Computed values

1. Ba5Sc2NbO9Br2 (P4mm, #99): r2SCAN+rVV10 elongation of the equilibrium shape 1, flatness of the equilibrium shape 3.57, share of the equilibrium shape on its main form of face 65 %, mean surface energy of the equilibrium shape 0.48 J/m²
2. NbCoSi (Pnma), (210) surface: RPBE (remark: on (210), next to Co, Nb and Si) barrier to splitting gaseous N2 in RPBE 0.88 eV, barrier to splitting adsorbed N2 in RPBE 1.30 eV, transition-state energy for splitting N2 in RPBE 0.88 eV, energy of N2's fragments side by side in RPBE -0.75 eV
3. Zn3AsTe2 (Cmc21, #36): r2SCAN shear modulus 15 GPa, Young's modulus 41 GPa
4. Ti2V4O13 (C2/m, #12): r2SCAN density 3.78 g/cm³, energy above competing phases 18 meV/atom, cohesive energy 6.21 eV/atom
5. Ag3BiCl6 (R-3), (0001) surface: r2SCAN surface energy 0.1 J/m2
6. ordered Hg0.5Cd0.5In3Ge3SbO14 (R-3m, #166): r2SCAN density 7.30 g/cm³, energy above competing phases 26 meV/atom, cohesive energy 4.51 eV/atom
7. KCu3S2 (C2/m, #12): r2SCAN bulk modulus 50 GPa
8. Ba7Cl2F12 (P-6), (10-10) surface: r2SCAN surface energy 0.5 J/m2